Relaxed structures from a DFT study of these cases:
- H in place of one Rh atom in the top plane of the Rh(100) surface; H sits at the side of the vacancy
- H in place of one Rh atom 1.8 Å below the Rh(100) surface; H sits at the side of the vacancy
- H in place of one Rh atom 3.7 Å below the Rh(100) surface; H sits at the side of the vacancy

They can include metastable forms, forms that only their symmetry keeps from distorting, and reference structures, such as a clean host or a free molecule. Many lattices were held, and may come from another functional. Learned potentials proposed many of the starting structures, and made any amorphous part.

A slab (1 H and 47 Rh atoms), relaxed in rev-vdW-DF2 with the first 16 atoms held:
48
Lattice="7.6136 0 0 0 7.6136 0 0 0 23" pbc="T T F"
Rh 1.903 0 5.5
Rh 5.71 0 5.5
Rh 0 1.903 5.5
Rh 3.807 1.903 5.5
Rh 1.903 3.807 5.5
Rh 5.71 3.807 5.5
Rh 0 5.71 5.5
Rh 3.807 5.71 5.5
Rh 0 0 7.403
Rh 3.807 0 7.403
Rh 1.903 1.903 7.403
Rh 5.71 1.903 7.403
Rh 0 3.807 7.403
Rh 3.807 3.807 7.403
Rh 1.903 5.71 7.403
Rh 5.71 5.71 7.403
Rh 1.905 0.005 9.301
Rh 5.71 0.002 9.293
Rh 3.81 1.904 9.293
Rh 7.609 1.905 9.296
Rh 1.903 3.802 9.299
Rh 5.71 3.805 9.295
Rh 3.813 5.709 9.3
Rh 7.609 5.71 9.3
Rh 1.904 1.904 11.208
Rh 5.716 1.902 11.213
Rh 0.006 3.806 11.22
Rh 3.802 3.808 11.218
Rh 1.901 5.715 11.226
Rh 5.711 5.712 11.202
Rh 0.002 7.611 11.223
Rh 3.798 7.612 11.214
Rh 0.011 1.903 13.094
Rh 3.801 1.902 13.094
Rh 1.906 3.84 13.143
Rh 5.708 3.821 13.087
Rh 0.034 5.707 13.137
Rh 3.773 5.709 13.134
Rh 1.905 7.58 13.136
Rh 5.702 7.602 13.093
Rh 3.846 0.02 14.921
Rh 7.585 0.021 14.945
Rh 1.903 1.901 14.938
Rh 5.705 1.908 14.92
Rh 3.838 3.782 14.923
Rh 7.581 3.792 14.921
Rh 5.709 5.709 14.916
H 0.963 0.971 16.087

A slab (1 H and 47 Rh atoms), relaxed in rev-vdW-DF2 with the first 16 atoms held:
48
Lattice="7.6136 0 0 0 7.6136 0 0 0 23" pbc="T T F"
Rh 1.903 0 5.5
Rh 5.71 0 5.5
Rh 0 1.903 5.5
Rh 3.807 1.903 5.5
Rh 1.903 3.807 5.5
Rh 5.71 3.807 5.5
Rh 0 5.71 5.5
Rh 3.807 5.71 5.5
Rh 0 0 7.403
Rh 3.807 0 7.403
Rh 1.903 1.903 7.403
Rh 5.71 1.903 7.403
Rh 0 3.807 7.403
Rh 3.807 3.807 7.403
Rh 1.903 5.71 7.403
Rh 5.71 5.71 7.403
Rh 1.903 0.002 9.296
Rh 5.71 0.003 9.294
Rh 3.81 1.905 9.294
Rh 7.611 1.904 9.294
Rh 1.903 3.802 9.3
Rh 5.709 3.804 9.294
Rh 3.812 5.71 9.3
Rh 7.612 5.71 9.296
Rh 1.905 1.906 11.199
Rh 5.71 1.904 11.217
Rh 0.002 3.81 11.217
Rh 3.802 3.812 11.221
Rh 1.902 5.712 11.227
Rh 5.708 5.708 11.199
Rh 0.003 7.611 11.216
Rh 3.804 7.612 11.217
Rh 0.015 1.901 13.091
Rh 3.793 1.905 13.09
Rh 5.709 3.821 13.089
Rh 0.023 5.713 13.131
Rh 1.901 7.591 13.131
Rh 5.713 7.598 13.091
Rh 1.88 3.831 13.151
Rh 3.783 5.734 13.151
H 2.614 4.997 14.358
Rh 7.593 0.021 14.921
Rh 3.845 0.052 14.934
Rh 1.896 1.889 14.927
Rh 5.723 1.891 14.922
Rh 7.561 3.769 14.934
Rh 5.725 5.718 14.927
Rh 3.873 3.741 14.957

A slab (1 H and 47 Rh atoms), relaxed in rev-vdW-DF2 with the first 16 atoms held:
48
Lattice="7.6136 0 0 0 7.6136 0 0 0 23" pbc="T T F"
Rh 1.903 0 5.5
Rh 5.71 0 5.5
Rh 0 1.903 5.5
Rh 3.807 1.903 5.5
Rh 1.903 3.807 5.5
Rh 5.71 3.807 5.5
Rh 0 5.71 5.5
Rh 3.807 5.71 5.5
Rh 0 0 7.403
Rh 3.807 0 7.403
Rh 1.903 1.903 7.403
Rh 5.71 1.903 7.403
Rh 0 3.807 7.403
Rh 3.807 3.807 7.403
Rh 1.903 5.71 7.403
Rh 5.71 5.71 7.403
Rh 1.903 0.001 9.29
Rh 5.711 0.001 9.29
Rh 0 1.904 9.303
Rh 3.807 1.903 9.298
Rh 1.903 3.806 9.29
Rh 5.711 3.806 9.29
Rh 0 5.71 9.298
Rh 3.807 5.71 9.292
Rh 0 0.023 11.223
Rh 1.88 1.903 11.223
Rh 5.733 1.903 11.223
Rh 0 3.784 11.223
Rh 3.807 3.811 11.198
Rh 1.907 5.71 11.198
Rh 5.706 5.71 11.198
Rh 3.807 7.61 11.198
Rh 1.885 0.018 13.082
Rh 5.729 0.018 13.082
Rh 3.807 1.903 13.09
Rh 1.885 3.788 13.082
Rh 5.729 3.788 13.082
Rh 0 5.71 13.09
Rh 3.807 5.71 13.132
Rh 0 0.045 14.86
Rh 3.807 0.011 14.922
Rh 1.859 1.903 14.86
Rh 5.755 1.903 14.861
Rh 0 3.762 14.861
Rh 3.807 3.795 14.922
Rh 1.892 5.71 14.922
Rh 5.722 5.71 14.922
H 7.612 1.905 15.441

A slab (1 H and 47 Rh atoms), relaxed in rev-vdW-DF2 with the first 16 atoms held:
48
Lattice="7.6136 0 0 0 7.6136 0 0 0 23" pbc="T T F"
Rh 1.903 0 5.5
Rh 5.71 0 5.5
Rh 0 1.903 5.5
Rh 3.807 1.903 5.5
Rh 1.903 3.807 5.5
Rh 5.71 3.807 5.5
Rh 0 5.71 5.5
Rh 3.807 5.71 5.5
Rh 0 0 7.403
Rh 3.807 0 7.403
Rh 1.903 1.903 7.403
Rh 5.71 1.903 7.403
Rh 0 3.807 7.403
Rh 3.807 3.807 7.403
Rh 1.903 5.71 7.403
Rh 5.71 5.71 7.403
Rh 1.9 0.001 9.286
Rh 5.714 0.001 9.284
Rh 3.808 1.907 9.284
Rh 7.61 1.913 9.31
Rh 1.893 3.782 9.306
Rh 5.72 3.803 9.31
Rh 3.808 5.706 9.286
Rh 7.589 5.7 9.306
H 0.713 4.519 10.501
Rh 3.816 0.009 11.202
Rh 7.609 0.008 11.206
Rh 1.905 1.899 11.201
Rh 5.723 1.916 11.196
Rh 3.814 3.802 11.206
Rh 1.91 5.717 11.222
Rh 5.706 5.712 11.201
Rh 1.907 0.004 13.107
Rh 5.711 0.005 13.11
Rh 0.004 1.942 13.063
Rh 3.811 1.904 13.109
Rh 1.879 3.803 13.08
Rh 5.749 3.811 13.063
Rh 3.811 5.715 13.107
Rh 7.61 5.686 13.081
Rh 0.004 0.009 14.901
Rh 3.808 0.002 14.929
Rh 1.899 1.914 14.926
Rh 5.722 1.916 14.922
Rh 0.001 3.808 14.915
Rh 3.816 3.811 14.901
Rh 1.9 5.707 14.925
Rh 5.72 5.706 14.926

A slab (1 H and 47 Rh atoms), relaxed in rev-vdW-DF2 with the first 16 atoms held:
48
Lattice="7.6136 0 0 0 7.6136 0 0 0 23" pbc="T T F"
Rh 1.903 0 5.5
Rh 5.71 0 5.5
Rh 0 1.903 5.5
Rh 3.807 1.903 5.5
Rh 1.903 3.807 5.5
Rh 5.71 3.807 5.5
Rh 0 5.71 5.5
Rh 3.807 5.71 5.5
Rh 0 0 7.403
Rh 3.807 0 7.403
Rh 1.903 1.903 7.403
Rh 5.71 1.903 7.403
Rh 0 3.807 7.403
Rh 3.807 3.807 7.403
Rh 1.903 5.71 7.403
Rh 5.71 5.71 7.403
Rh 1.9 0 9.284
Rh 5.712 0 9.281
Rh 3.812 1.906 9.279
Rh 7.604 1.912 9.302
Rh 1.874 3.807 9.304
Rh 5.732 3.807 9.313
Rh 3.812 5.708 9.279
Rh 7.604 5.701 9.303
Rh 3.812 0 11.2
Rh 7.607 0 11.198
Rh 1.896 1.895 11.192
Rh 5.718 1.909 11.193
H 1.435 3.803 11.168
Rh 3.833 3.807 11.197
Rh 1.896 5.719 11.192
Rh 5.718 5.705 11.193
Rh 1.905 0 13.1
Rh 5.708 0 13.106
Rh 3.811 1.902 13.106
Rh 7.604 1.925 13.076
Rh 1.861 3.807 13.068
Rh 5.748 3.807 13.061
Rh 3.811 5.712 13.106
Rh 7.604 5.689 13.076
Rh 0.004 0 14.901
Rh 3.802 0 14.923
Rh 1.899 1.915 14.918
Rh 5.715 1.911 14.921
Rh 3.811 3.807 14.897
Rh 7.61 3.807 14.912
Rh 1.898 5.699 14.918
Rh 5.715 5.703 14.921
